Computed values

1. an N vacancy with added Cl near the interface of SiO2 on GaN(1-100), 0.5 Å into the GaN from interface 1: hybrid DFT (HSE06) (remark: one site in one model; includes a wider rearrangement of the stack; its depth differs with its charge; not checked against measurements) E$_{bind}$ of Cl (isolated-atom reference, positive = stable against loss of the atom), same charge +1 with and without the atom 1.35 eV, E$_{bind}$(Cl) (isolated-atom reference, exothermic positive, E$_{F}$ = E$_{CBM}$ of GaN) 2.64 eV